* chalcopyrite magnesium silicon phosphide, +1% [100] uniaxial strain: MVS reciprocal of the direction-averaged inverse hole effective mass 0.390 m₀, median of the optical transition energies 5.367 eV